According to r2SCAN, the strontium palladium phosphide SrPdP (P-6m2) has a N(E) within ~0.2 eV of E_F of 0.430 states/eV per atom, an average Fermi velocity of 6.210 10⁵ m/s, an unscreened plasma energy averaged over polarisation directions of 4.943 eV, a free-carrier plasma energy in the ab plane of 5.952 eV, a bare c-axis plasma frequency ω_p,c of 1.560 eV and a mean ρ_0 × λ over crystal directions of 15.73 10⁻¹⁶ Ω m².